DFT results

Q: What does DFT-r2SCAN give for neutral interstitial C (C_i) in hexagonal AuMgBa (space group #187) (24-atom cell, from the pure elements) (remark: doubtful)?
A: The E_form is 1.56 eV.

Task: estimate the DFT-PBEsol result for a neutral Zn vacancy (next to 1 As, 1 Br and 2 I) in Zn3AsBr2I (space group Pm) (28-atom cell, from the pure elements).
Answer: E_form 1.64 eV